First-principles data

r2SCAN+rVV10 predicts that Y,Ta-codoped polar orthorhombic ZrO2 (Pca2₁) with 12.5% Y and 12.5% Ta on the cation sites (fully relaxed at zero stress, one Zr24Y4Ta4O64 special quasirandom structure, uniform switching path that exchanges the polar and spacer layers) (remark: not checked against measurements) has an energy of the switched state relative to the initial state, with the dopant sites unchanged of -6.6 meV per formula unit and a P_s = ΔP/2 along the c axis of 52.2 μC/cm2. DFT (r2SCAN) gives Lu,Ta-codoped polar orthorhombic Hf0.5Zr0.5O2 (Pca2₁) with 6.25% Lu and 6.25% Ta on the cation sites (fully relaxed at zero stress, one Hf14Zr14Lu2Ta2O64 special quasirandom structure, uniform switching path that exchanges the polar and spacer layers) (remark: not checked against measurements) an energy of the switched state relative to the initial state, with the dopant sites unchanged of -1.8 meV per formula unit and a P_s = ΔP/2 along the c axis of 51.8 μC/cm2. r2SCAN+rVV10 gives polar orthorhombic HfO2 doped with 25% Zr (cation-site basis), dopant-ordered by filling adjacent cation planes perpendicular to the Pca2_1 c axis in turn (polarization flipped uniformly in a stress-free Hf24Zr8O64 cell, polar layers and nonpolar spacers trading roles) (remark: not checked against measurements) an energy of the switched state relative to the initial state, with the dopant sites unchanged of 0.0 meV per formula unit and a P_s = ΔP/2 along the c axis of 53.8 μC/cm2. DFT (r2SCAN) predicts that polar orthorhombic (Pca21) HfO2 with Sr on 3.12% of the cation sites and compensating vacancies on 1.56% of the O sites ((001) epitaxial film, biaxial strain of +1%, alloy modelled by one Hf31SrO63 SQS, spatially uniform switching via a tetragonal structure) (remark: not checked against measurements; the tetragonal structure is no minimum here, so the path may pass by others) has an energy of the switched state relative to the initial state, with the dopant sites unchanged of 24.7 meV per formula unit and a P_s = ΔP/2 along the c axis of 43.9 μC/cm2. DFT (r2SCAN) predicts that polar orthorhombic (Pca21) ZrO2 with Mn on 9.38% of the cation sites and compensating vacancies on 4.69% of the O sites (stress-free, one quasi-random Zr29Mn3O61 cell, uniform polarization reversal through the tetragonal structure) (remark: not checked against measurements; a more distorted form of the stress-free polar phase is lower; an electronic state is unsure; the tetragonal structure is no minimum here, so the path may pass by others) has an energy of the switched state relative to the initial state, with the dopant sites unchanged of 9.2 meV per formula unit and a P_s = ΔP/2 along the c axis of 40.2 μC/cm2. r2SCAN+rVV10 gives Ca,Mo-codoped polar orthorhombic HfO2 (Pca2₁) with 6.25% Ca and 6.25% Mo on the cation sites (fully relaxed at zero stress, one Hf28Ca2Mo2O64 special quasirandom structure, uniform switching path that exchanges the polar and spacer layers) (remark: not checked against measurements) an energy of the switched state relative to the initial state, with the dopant sites unchanged of -3.9 meV per formula unit and a P_s = ΔP/2 along the c axis of 53.8 μC/cm2. DFT (LDA) gives polar orthorhombic (Pca21) HfO2 with Ba on 9.38% of the cation sites and compensating vacancies on 4.69% of the O sites (fully relaxed at zero stress, one Hf29Ba3O61 special quasirandom structure, uniform switching path that exchanges the polar and spacer layers) (remark: not checked against measurements; a more distorted form of the stress-free polar phase is lower; includes an atom's hop to another site) an energy of the switched state relative to the initial state, with the dopant sites unchanged of 11.3 meV per formula unit and a P_s = ΔP/2 along the c axis of 41.9 μC/cm2. DFT (r2SCAN) predicts that Y-doped, O-deficient Pca2_1 ZrO2 with Y on 6.25% of cation sites and O vacancies on 1.56% (charge-compensating) plus 3.12% (uncompensated) of the O sites (fully relaxed at zero stress, one Zr30Y2O61 special quasirandom structure, uniform switching path that exchanges the polar and spacer layers) (remark: not checked against measurements; an electronic state is unsure) has an energy of the switched state relative to the initial state, with the dopant sites unchanged of 13.4 meV per formula unit and a P_s = ΔP/2 along the c axis of 49.3 μC/cm2. DFT (LDA) gives polar orthorhombic (Pca21) Hf0.5Zr0.5O2 with Mg on 3.12% of the cation sites and compensating vacancies on 1.56% of the O sites ((001) epitaxial film, biaxial strain of +2%, alloy modelled by one Zr16Hf15MgO63 SQS, spatially uniform switching via a tetragonal structure) (remark: not checked against measurements; the tetragonal structure is no minimum here, so the path may pass by others) an energy of the switched state relative to the initial state, with the dopant sites unchanged of 8.8 meV per formula unit and a P_s = ΔP/2 along the c axis of 46.6 μC/cm2. DFT (LDA) gives polar orthorhombic (Pca21) Hf0.5Zr0.5O2 with Ti on 6.25% of the cation sites ((111) film at +2% biaxial strain, one quasi-random Hf15Zr15Ti2O64 cell, uniform polarization reversal with the polar and spacer layers swapping roles) (remark: not checked against measurements) an energy of the switched state relative to the initial state, with the dopant sites unchanged of 0.0 meV per formula unit and a P_s = ΔP/2 along the c axis of 50.0 μC/cm2. r2SCAN+rVV10 predicts that polar orthorhombic (Pca21) ZrO2 with Ta on 12.5% of the cation sites and N on 6.25% of the anion sites (stress-free, one quasi-random Zr28Ta4O60N4 cell, uniform polarization reversal with the polar and spacer layers swapping roles) (remark: not checked against measurements) has an energy of the switched state relative to the initial state, with the dopant sites unchanged of 31.8 meV per formula unit and a P_s = ΔP/2 along the c axis of 55.4 μC/cm2. DFT (r2SCAN) gives polar orthorhombic (Pca21) HfO2 with Sc on 6.25% of the cation sites and compensating vacancies on 1.56% of the O sites (fully relaxed at zero stress, one Hf30Sc2O63 special quasirandom structure, uniform switching path that exchanges the polar and spacer layers) (remark: not checked against measurements) an energy of the switched state relative to the initial state, with the dopant sites unchanged of 12.2 meV per formula unit and a P_s = ΔP/2 along the c axis of 48.8 μC/cm2. DFT (r2SCAN) gives aluminum- and silicon-doped Pca2_1 HfO2 with the two dopants on 6.25% and 3.12% of the cation sites respectively and 1.56% of the O sites vacant for charge compensation (fully relaxed at zero stress, one Hf29Al2SiO63 special quasirandom structure, uniform switching path that exchanges the polar and spacer layers) (remark: not checked against measurements) an energy of the switched state relative to the initial state, with the dopant sites unchanged of 18.1 meV per formula unit and a P_s = ΔP/2 along the c axis of 34.1 μC/cm2. DFT (r2SCAN) gives polar orthorhombic (Pca21) ZrO2 with Ti on 6.25% of the cation sites ((001) film at +1% biaxial strain, one quasi-random Zr30Ti2O64 cell, uniform polarization reversal through the tetragonal structure) (remark: not checked against measurements; the tetragonal structure is distorted) an energy of the switched state relative to the initial state, with the dopant sites unchanged of 3.6 meV per formula unit and a P_s = ΔP/2 along the c axis of 43.5 μC/cm2. DFT (r2SCAN) gives Pca2₁ HfO2 with 6.25% Si on the cation sites ((001)-oriented film at -1% epitaxial strain, biaxial, one Hf30Si2O64 special quasirandom structure, uniform switching in which polar layers become spacers and vice versa) (remark: not checked against measurements) an energy of the switched state relative to the initial state, with the dopant sites unchanged of -0.6 meV per formula unit and a P_s = ΔP/2 along the c axis of 42.3 μC/cm2. DFT (LDA) predicts that Gd,Nb-codoped polar orthorhombic HfO2 (Pca2₁) with 3.12% Gd and 3.12% Nb on the cation sites (fully relaxed at zero stress, one Hf30GdNbO64 special quasirandom structure, uniform switching path that exchanges the polar and spacer layers) (remark: not checked against measurements) has an energy of the switched state relative to the initial state, with the dopant sites unchanged of 0.3 meV per formula unit and a P_s = ΔP/2 along the c axis of 56.7 μC/cm2. DFT-PBEsol gives Pca2₁ Hf0.5Zr0.5O2 with 6.25% Te on the cation sites (fully relaxed at zero stress, one Hf15Zr15Te2O64 special quasirandom structure, uniform switching path that exchanges the polar and spacer layers) (remark: not checked against measurements) an energy of the switched state relative to the initial state, with the dopant sites unchanged of -0.1 meV per formula unit and a P_s = ΔP/2 along the c axis of 50.4 μC/cm2. DFT (LDA) predicts that Pca2₁ Hf0.5Zr0.5O2 with 6.25% Ce on the cation sites (fully relaxed at zero stress, one Hf15Zr15Ce2O64 special quasirandom structure, uniform switching path that exchanges the polar and spacer layers) (remark: not checked against measurements) has an energy of the switched state relative to the initial state, with the dopant sites unchanged of -0.3 meV per formula unit and a P_s = ΔP/2 along the c axis of 53.8 μC/cm2. r2SCAN+rVV10 gives Pca2₁ ZrO2 with 9.38% Ge on the cation sites (fully relaxed at zero stress, one Zr29Ge3O64 special quasirandom structure, uniform switching path that exchanges the polar and spacer layers) (remark: not checked against measurements; the polar phase is strongly distorted) an energy of the switched state relative to the initial state, with the dopant sites unchanged of -1.0 meV per formula unit and a P_s = ΔP/2 along the c axis of 36.4 μC/cm2. DFT (r2SCAN) predicts that polar orthorhombic (Pca21) Hf0.5Zr0.5O2 with Mn on 3.12% of the cation sites and compensating vacancies on 1.56% of the O sites (fully relaxed at zero stress, one Zr16Hf15MnO63 special quasirandom structure, uniform switching path that exchanges the polar and spacer layers) (remark: not checked against measurements) has an energy of the switched state relative to the initial state, with the dopant sites unchanged of 15.7 meV per formula unit and a P_s = ΔP/2 along the c axis of 48.8 μC/cm2. DFT-PBEsol predicts that polar orthorhombic (Pca21) HfO2 with Nd on 6.25% of the cation sites and compensating vacancies on 1.56% of the O sites (fully relaxed at zero stress, one Hf30Nd2O63 special quasirandom structure, uniform switching path that exchanges the polar and spacer layers) (remark: not checked against measurements) has an energy of the switched state relative to the initial state, with the dopant sites unchanged of 22.7 meV per formula unit and a P_s = ΔP/2 along the c axis of 48.1 μC/cm2. DFT (r2SCAN) predicts that Sc-doped, O-deficient Pca2_1 HfO2 with Sc on 6.25% of cation sites and O vacancies on 1.56% (charge-compensating) plus 3.12% (uncompensated) of the O sites (fully relaxed at zero stress, one Hf30Sc2O61 special quasirandom structure, uniform switching path that exchanges the polar and spacer layers) (remark: not checked against measurements) has an energy of the switched state relative to the initial state, with the dopant sites unchanged of 22.4 meV per formula unit and a P_s = ΔP/2 along the c axis of 51.6 μC/cm2. r2SCAN+rVV10 gives Ga,Ta-codoped polar orthorhombic ZrO2 (Pca2₁) with 3.12% Ga and 3.12% Ta on the cation sites (fully relaxed at zero stress, one Zr30GaTaO64 special quasirandom structure, uniform switching path that exchanges the polar and spacer layers) (remark: not checked against measurements) an energy of the switched state relative to the initial state, with the dopant sites unchanged of -1.3 meV per formula unit and a P_s = ΔP/2 along the c axis of 51.1 μC/cm2. DFT-PBEsol gives polar orthorhombic (Pca21) Hf0.5Zr0.5O2 with B on 12.5% of the cation sites and compensating vacancies on 3.12% of the O sites (fully relaxed, one Hf14Zr14B4O62 SQS, uniform shift-across (SA) switching path through Pbcm, O passing through the cation planes) (remark: not checked against measurements) an energy of the switched state relative to the initial state, with the dopant sites unchanged of -6.0 meV per formula unit and a P_s = ΔP/2 along the c axis of 79.0 μC/cm2. DFT (LDA) predicts that In,Nb-codoped polar orthorhombic ZrO2 (Pca2₁) with 6.25% In and 6.25% Nb on the cation sites (fully relaxed at zero stress, one Zr28In2Nb2O64 special quasirandom structure, uniform switching path that exchanges the polar and spacer layers) (remark: not checked against measurements) has an energy of the switched state relative to the initial state, with the dopant sites unchanged of 1.5 meV per formula unit and a P_s = ΔP/2 along the c axis of 56.6 μC/cm2. r2SCAN+rVV10 gives polar orthorhombic Hf0.5Zr0.5O2 (space group Pca2_1) with 3.12% of the cations replaced by Gd and 1.56% of the anions replaced by F (fully relaxed at zero stress, one Zr16Hf15GdO63F special quasirandom structure, uniform switching path that exchanges the polar and spacer layers) (remark: not checked against measurements) an energy of the switched state relative to the initial state, with the dopant sites unchanged of 15.1 meV per formula unit and a P_s = ΔP/2 along the c axis of 52.4 μC/cm2. DFT (LDA) gives wurtzite GaN containing 4.17 at.% antimony relative to total cations (zero stress, single Ga46Sb2N48 SQS, homogeneous polarization switching via the nonpolar h-BN-like phase) (remark: not checked against measurements) an energy of the switched state relative to the initial state, with the dopant sites unchanged of 0.0 meV per formula unit and a P_s = ΔP/2 along the c axis of 131.3 μC/cm2. DFT (LDA) predicts that polar orthorhombic (Pca21) ZrO2 with Ni on 3.12% of the cation sites and compensating vacancies on 1.56% of the O sites (stress-free, single Zr31NiO63 special quasirandom structure, collective polarization reversal through the nonpolar tetragonal intermediate) (remark: not checked against measurements) has an energy of the switched state relative to the initial state, with the dopant sites unchanged of 15.1 meV per formula unit and a P_s = ΔP/2 along the c axis of 50.8 μC/cm2. r2SCAN+rVV10 gives polar orthorhombic Hf0.25Zr0.75O2 (S.G. 29, Pca21), 6.25% O site vacancies, uncompensated (stress-free, single Zr24Hf8O60 special quasirandom structure, collective polarization reversal through the nonpolar tetragonal intermediate) (remark: not checked against measurements; an electronic state is unsure) an energy of the switched state relative to the initial state, with the dopant sites unchanged of 11.3 meV per formula unit. r2SCAN+rVV10 predicts that polar orthorhombic (Pca21) HfO2 with Ce on 6.25% of the cation sites (stress-free, one quasi-random Hf30Ce2O64 cell, uniform polarization reversal with the polar and spacer layers swapping roles) (remark: not checked against measurements) has an energy of the switched state relative to the initial state, with the dopant sites unchanged of 0.0 meV per formula unit and a P_s = ΔP/2 along the c axis of 51.7 μC/cm2. DFT-PBEsol gives polar orthorhombic HfO2 (space group Pca2_1) with 3.12% of the cations replaced by Nb and 1.56% of the anions replaced by N (fully relaxed at zero stress, one Hf31NbO63N special quasirandom structure, uniform switching path that exchanges the polar and spacer layers) (remark: not checked against measurements) an energy of the switched state relative to the initial state, with the dopant sites unchanged of 1.8 meV per formula unit and a P_s = ΔP/2 along the c axis of 54.9 μC/cm2. DFT (r2SCAN) predicts that polar orthorhombic (Pca21) ZrO2 with Mg on 9.38% of the cation sites and compensating vacancies on 4.69% of the O sites (stress-free, single Zr29Mg3O61 special quasirandom structure, collective polarization reversal through the nonpolar tetragonal intermediate) (remark: not checked against measurements; a more distorted form of the stress-free polar phase is lower) has an energy of the switched state relative to the initial state, with the dopant sites unchanged of 13.4 meV per formula unit and a P_s = ΔP/2 along the c axis of 39.2 μC/cm2.